DFT results

Formula	System	Theory	Remark	Intensity-weighted mean harmonic frequency [cm-1]	Anharmonic wavenumber ν̃_anh (Morse approximation) [cm-1]	Harmonic freq. (deuterated, H → D) [cm-1]
β-Si$_3$N$_4$(0001) functionalized with NH$_2$ at 6.0/nm² and NH at 6.0/nm²	band of the antisymmetric N-H stretch of NH2 bonded to Si (2 modes per cell) at the reacting site after the step N-H* + Hf(NEtMe)4 → N-Hf(NEtMe)3* + HNEtMe, 1.5 nm² per periodic cell	r2SCAN+rVV10	such values missed their lab check in r2SCAN+rVV10; the product may have lower forms	3584	3425	2641